## GePb3 [I-42d]
MACE-MPA-0 (machine-learned potential) results
elastic modulus C44: 8.87 GPa
VRH Poisson's ratio: 0.398
polycrystalline longitudinal elastic wave velocity vl: 2.196 km/s
isotropic aggregate VS: 0.904 km/s
Debye temperature from elastic wave velocities: 91.26 K

## ZrMg₂Ga [I4/mmm]
HSE06 results
elastic modulus C44: 27.47 GPa